First-principles data

TaIrSi (F-43m)
functional: DFT-PBEsol
formation energy from the elements: -0.72 eV/atom

Tl5P3S3 (Pmm2)
functional: PBEsol+D3(BJ)
remark: doubtful: it includes the strain energy of another functional's geometry
formation energy from the elements: 0.09 eV/atom

W2TaTi2N5 (P3m1, no. 156)
functional: MACE-MPA-0 (machine-learned potential)
formation energy from the elements: -0.92 eV/atom

SnPdMgLi (F-43m, no. 216)
functional: PET-OMAD-S (machine-learned potential)
formation energy from the elements: -0.62 eV/atom

TiSnO3 (P21/m, no. 11)
functional: DFT (r2SCAN)
formation energy from the elements: -2.50 eV/atom

AlRhIrTa (I-4m2, no. 119)
functional: vdW-DF3-opt2
formation energy from the elements: -0.75 eV/atom

HgCu2GeSe3Te (Cm, no. 8)
functional: DFT (r2SCAN)
formation energy from the elements: -0.25 eV/atom

NbTaCN (Pmma, no. 51)
functional: DFT-PBEsol
formation energy from the elements: -0.94 eV/atom

In6Se3S (Pm, no. 6)
functional: DFT-PBEsol
formation energy from the elements: -0.38 eV/atom

CuCs2Cl (Cmcm, no. 63)
functional: r2SCAN+rVV10
formation energy from the elements: -0.94 eV/atom

Mg2WO5 (Cmcm)
functional: rMS-RPBEl
formation energy from the elements: -2.28 eV/atom

SrHg2Sn2 (I4/mmm)
functional: rev-vdW-DF2
formation energy from the elements: -0.28 eV/atom